Computed values

crystal, case, method, remark, ¹⁷O QCC (C_Q) [MHz]
low-density amorphous structure of InGaZnO4 at 5.24 grams per cubic centimetre, "O atom (bonded to 2 In and 1 Ga; 3.93 Å from the defect) at interstitial H (charge +1; as a hydroxyl; nearest metals In at 2.6 Å, In at 2.7 Å, In at 2.7 Å, Zn at 2.7 Å and Zn at 3.6 Å)", HSE06 on r2SCAN geometries, such values missed their lab check; a learned potential made the glass, 4.59